Within RS-DDH, a neutral Cl-on-Br antisite (Cl(Br)) (site 1 of 2) in SbBrCl3 (space group P1) (supercell size: 30 atoms) is found to have a calculated ε(lowest unoccupied) − ε(highest occupied) of 3.406 eV.

Within HSE06+D3, BaO (space group P4/nmm) is found to have a crystallographic density Dx of 6.241 g cm⁻³, a nearest-neighbor distance averaged over all atoms of 2.563 Å and an average distance from Ba to its 4 nearest neighbors of 2.563 Å. In experiments on BaO (cubic, Fm-3m), the density is 5.992 g/cm³ (single crystal, 298 K).

the (100) LaRhGa surface (space group P4/nmm) (8.6 Å thin film) was studied in WC, where its vacuum work function equals 2.9 eV.

Ca4Pt4Si3Ge (space group R3) was studied in r²SCAN, where its bulk modulus K equals 89 GPa.

CoNi5Zn6 (space group Cmmm) was studied in GGA-PBEsol (remark: doubtful: it relaxed to a cell whose proportions differ from the given one's by over 8%), where its density of states within about 0.4 eV of the Fermi energy equals 0.477 states/eV per atom.

A (100) film of YTe2 (about 11 Å thick, with Se for the outermost Te) was studied in GGA-PBEsol, where its nearest-neighbor distance averaged over all atoms equals 2.976 Å, its thickness d from the bottommost to the topmost atom equals 9.788 Å and its shortest interatomic distance between a substituted site and the remainder of the film equals 2.728 Å.

Within GGA-PBEsol, a Ni-on-Mg substitution (Ni(Mg)) in MgVO3 (space group Cmcm) (substitution level 1/6) is found to have a substitution energy of 4.7 eV.

An As-on-O substitution (As(O)) (site 4 of 4) in BaH2I2O7 (space group C2/c) (substitution level 1/14) was studied in DD-RSH-CAM, where its calculated ε(lowest unoccupied) − ε(highest occupied) equals 2.931 eV, its total spin moment per cell equals 1 μB and its maximum local spin moment equals 0.376 μB.

A two-dimensional crystal of YBiO2I2 (space group P4mm) (layer count 2) was studied in HSEsol (remark: doubtful), where its electron affinity χ equals 4.6 eV.

Within rev-vdW-DF2, a sheet of CuP2BiSe6 (space group R-3) (2 layers) is found to have a conduction-band effective mass of 0.13 m_0.

Within PET-OMat-S+D3(BJ) (machine-learned potential), KAlSe2 (space group C2/c) is found to have a heat of formation of -1.1 eV atom⁻¹.

Within HSE, the (110) HfZr5In4 surface (space group P4/mmm) (4.4 Å thin film) is found to have a vacuum work function of 3.9 eV.

A two-dimensional crystal of Sn2ZnO3 (space group Pmn2_1) (thickness 1 layer) was studied in rVV10, where its conduction-band effective mass equals 0.53 m_0.

Within HSE, the (10-11) Ba2SH2 surface (space group P-3m1) (10.2 Å thin film) is found to have a calculated VBM–CBM gap of 3.0 eV.

An Ag-on-vanadium substitution (Ag(V)) in A15 V3Sn (substitution level 1/24) was studied in r²SCAN, where its substitution energy equals 0.9 eV.

A P-on-N substitution (P(N)) (site 1 of 2) in In3BN4 (space group P6_3mc) (substitution level 1/16) was studied in HISS, where its calculated largest spacing between adjacent energy levels near the Fermi level equals 1.237 eV and its calculated ε(lowest unoccupied) − ε(highest occupied) equals 1.237 eV.

Within HSEsol, the (010) Cd2HgZn2S5 surface (space group Cm) (7.9 Å thin film) is found to have a calculated VBM–CBM gap of 2.5 eV.

Within mBEEF, a neutral Se vacancy (site 1 of 2) in Hf2NbSe2Te4 (space group P3m1) (36-atom cell) is found to have a density of states within about 0.4 eV of the Fermi energy of 0.444 states/eV per atom.

A vanadium-on-Ta substitution in TaRhSi (space group Pnma) (substitution level 1/8) was studied in r²SCAN (remark: doubtful: the average over energy may be far from the value at the Fermi level itself, and can even change the other way), where its density of states within about 0.4 eV of the Fermi energy equals 0.347 states/eV per atom.

Within HSE, the (110) PdNi4 surface (space group I4/m) (4.0 Å thin film) is found to have a calculated VBM–CBM gap of 0.0 eV.

Within GGA-PBEsol, the (100) surface of La2Rh2Bi (space group P4/mbm) (3.8 Å film) is found to have a vacuum work function of 2.6 eV.

ZnInAsTe (space group R3m) was studied in HSE, where its calculated largest spacing between adjacent energy levels near the Fermi level equals 0.954 eV and its calculated ε(lowest unoccupied) − ε(highest occupied) equals 0.954 eV.

Within v2-sregTM, ScHfZr2 (space group Pnma) is found to have a density of states within about 0.4 eV of the Fermi energy of 1.011 states/eV per atom.

A W-on-Cu substitution (W(Cu)) in chalcopyrite CuAlTe2 (substitution level 1/8) was studied in LDA, where its total spin moment per cell equals 0.982 μB and its maximum local spin moment equals 0.569 μB.

The (100) surface of HfTaN (space group P4/nmm) (6.5 Å film) was studied in vdW-DF-cx (remark: doubtful: it includes the strain energy of another functional's geometry), where its surface energy γ equals 3.0 J m⁻².

YLuSc2Ta4O16 (space group C2) was studied in GGA-PBEsol, where its conduction-band effective mass equals 1.41 m_0.

Within HLE17, the (010) Mg2CdS3 surface (space group Fdd2) (6.0 Å thin film) is found to have a calculated VBM–CBM gap of 3.4 eV.

BeCd3Te4 (space group P-43m) was studied in LDA, where its mean atomic volume equals 29 Å³/atom.

A slab cut parallel to the (10-10) plane of Mg6MnGa2 (film thickness ~14 Å, plane indexed on the ordered lattice) was studied in GGA-PBEsol (remark: not the ground state), where its density of states within about 0.2 eV of the Fermi energy equals 0.634 states/eV per atom, its spin polarization near EF equals -37.27 % and its maximum local spin moment equals 3.411 μB.

Within GGA-PBEsol, TaRhNiCu (space group I-4m2) (remark: without LO-TO splitting) is found to have an ω_max(Γ) of 234 1/cm.

Within SG4, a Si-on-As substitution (Si(As)) in Ni7GaAs2 (space group I4/mmm) (substitution level 1/10) (remark: doubtful: it includes the strain energy of another functional's geometry) is found to have a substitution energy of -0.6 eV.

A neutral Cr vacancy defect (Vac(Cr)) in Cr3GaHfSe8 (space group R3m) (supercell size: 26 atoms) was studied in r²SCAN+rVV10, where its total spin moment per cell equals 12.02 μB and its maximum local spin moment equals 2.994 μB.